First-principles data

prereactive complex in the gas-phase abstraction reaction of H atoms with IrCl3 forming IrCl2 and HCl, quartet PES by r2SCAN-D4//ωB97X-D3(BJ) (remark: not checked against measurements; strong spin-orbit coupling is left out) → H − H(separated reactants) at 298 K -238.9 kJ/mol
pre-reaction complex of the gas-phase protolysis TiI4 + H2O2 → Ti(OOH)I3 + HI, singlet spin state by PBE0-D3(BJ)//ωB97X-D3(BJ) (remark: not checked against measurements) → H − H(separated reactants) at 298 K -30.9 kJ/mol
the reactant complex of the gas-phase ligand exchange SiHCl3 + Al(C2H5)3 → SiCl3CH2CH3 + AlH(C2H5)2, singlet by PW6B95-D3(BJ)//ωB97X-D3(BJ) (remark: not checked against measurements) → H − H(separated reactants) at 298 K -27.4 kJ/mol
post-reaction complex for the gas-phase ligand metathesis InCl3 + AlH3 → InHCl2 + AlH2Cl, singlet spin state by PW6B95-D3(BJ)//ωB97X-D3(BJ) (remark: not checked against measurements) → H − H(separated reactants) at 298 K -205.3 kJ/mol